| Formula | System | Functional | Remark | Initial-state chemical shift of the O 1s binding energy from its mean in the defect-free film [eV] | Initial-state chemical shift of the O 1s XPS binding energy from the same atom's defect-free value [eV] |
|---|---|---|---|---|---|
| amorphous oxide with a metal composition of In:Ga:Zn = 1:2:1 | O atom (bonded to 2 Ga and 1 Zn; to 1 Ga and 2 Zn without the defect; 2.53 Å from the defect) at interstitial H (charge -1; as H on metal; nearest metals Zn at 1.6 Å, In at 2.2 Å, Ga at 2.2 Å, Ga at 3.3 Å and Zn at 3.6 Å) | r²SCAN | not checked against measurements; a learned potential made the glass; usually not the lowest form at this charge; includes a lasting rearrangement of the glass; without the cell's charged background, about 0.2 eV higher per unit of positive charge; with the core hole its sign may differ | 0.03 | 0.26 |
| In-Zn-O in the amorphous phase (In:Zn at. ratio 1:3) | O atom (bonded to 1 In and 3 Zn; 3.75 Å from the defect) at an O vacancy holding two H (charge +2; as one H on metal and a hydroxyl; the missing O was bonded to 1 In and 3 Zn; nearest metals Zn at 2.0 Å, Zn at 2.3 Å, Zn at 2.4 Å, In at 2.4 Å and Zn at 3.2 Å) | r²SCAN | not checked against measurements; a learned potential made the glass; without the cell's charged background, about 0.2 eV higher per unit of positive charge; with the core hole its sign may differ | 0.03 | 0.17 |
| amorphous In2O3 | O atom (bonded to 4 In; 3.28 Å from the defect) at an O vacancy holding one H (charge +1; as H on metal; the missing O was bonded to 3 In; nearest metals In at 2.3 Å, In at 2.7 Å, In at 2.8 Å, In at 2.8 Å and In at 3.6 Å) | r²SCAN | not checked against measurements; a learned potential made the glass; without the cell's charged background, about 0.2 eV higher per unit of positive charge; with the core hole its sign may differ | 0.31 | 0.10 |
| amorphous oxide with a metal composition of In:Ga:Zn = 1:1:4 | O atom (bonded to 1 Ga and 3 Zn; 2.94 Å from the defect) at an O vacancy holding two H (charge 0; as two H on metals; the missing O was bonded to 1 Ga and 2 Zn; nearest metals Zn at 1.8 Å, Zn at 1.9 Å, Ga at 2.4 Å, Zn at 3.3 Å and Ga at 3.3 Å) | r²SCAN | not checked against measurements; a learned potential made the glass; with the core hole its sign may differ | 0.38 | 0.11 |
| low-density amorphous structure of InGaZnO$_{4}$ at 4.75 grams per cubic centimetre | O atom (bonded to 2 In and 1 Ga; to 3 In and 1 Ga without the defect; 3.29 Å from the defect) at an O vacancy holding two H (charge +2; as one H on metal and a hydroxyl; the missing O was bonded to 2 In and 1 Ga; nearest metals Ga at 1.7 Å, In at 2.0 Å, In at 2.4 Å, Ga at 3.3 Å and Zn at 3.8 Å) | r²SCAN | not checked against measurements; a learned potential made the glass; without the cell's charged background, about 0.2 eV higher per unit of positive charge; with the core hole its sign may differ | 0.38 | -0.03 |
| amorphous oxide with a metal composition of In:Ga:Zn = 1:3:6 | O atom (bonded to 1 Ga and 3 Zn; 3.79 Å from the defect) at interstitial H (charge -1; as a hydroxyl; nearest metals Zn at 2.4 Å, Zn at 2.5 Å, Ga at 2.8 Å, Ga at 2.9 Å and Zn at 2.9 Å) | r²SCAN | not checked against measurements; a learned potential made the glass; it may ionize in a larger cell; metals trap two of the electrons, and in HSE06 such forms are almost never as stable as charge +1; without the cell's charged background, about 0.2 eV higher per unit of positive charge; with the core hole its sign may differ | 0.28 | 0.08 |
| In-Ga-O in the amorphous phase (In:Ga at. ratio 1:5) | O atom (bonded to 3 Ga; 3.06 Å from the defect) at interstitial H (charge -1; as H on metal; nearest metals Ga at 1.7 Å, In at 2.0 Å, Ga at 3.1 Å, Ga at 3.2 Å and Ga at 3.2 Å) | r²SCAN | not checked against measurements; a learned potential made the glass; usually not the lowest form at this charge; includes a lasting rearrangement of the glass; without the cell's charged background, about 0.2 eV higher per unit of positive charge; with the core hole its sign may differ | -0.19 | 0.04 |
| amorphous oxide with a metal composition of In:Ga:Zn = 3:1:1 | O atom (bonded to 4 In; 2.84 Å from the defect) at interstitial H (charge -1; as H on metal; nearest metals Ga at 1.7 Å, In at 1.8 Å, Zn at 2.7 Å, In at 3.2 Å and In at 3.3 Å) | r²SCAN | not checked against measurements; a learned potential made the glass; usually not the lowest form at this charge; without the cell's charged background, about 0.2 eV higher per unit of positive charge; with the core hole its sign may differ | -0.01 | -0.17 |